We ran HSE06 on Ti₆O (space group P-31m, trigonal) and found that its DOS within ~0.2 eV of E_F is 0.460 states/eV per atom.

When Nb₃TaAsP₃ (space group Cm, monoclinic) is calculated with HSE03, the DOS within ~0.4 eV of E_F is 0.165 states/eV per atom and the enthalpy of mixing ΔH_mix from the Cm end members Nb₄AsP₃ and Ta₄AsP₃ is -0.147 meV per atom.

We ran rVV10 on ordered ZrS₁.₂₅Se₀.₇₅ (space group Cm, monoclinic) and found that its calculated energy band gap is 0.19 eV.

We ran HSE06 on RhAg₂CsF₆ (space group R-3, rhombohedral) and found that its calculated energy band gap is 3.93 eV.